Calculated properties

W2AlInS8 (Cm) was studied in r2SCAN-L, where its harmonic average of the effective mass of holes over crystal directions equals 0.504 m_e and its median ħω of optical transitions equals 2.160 eV.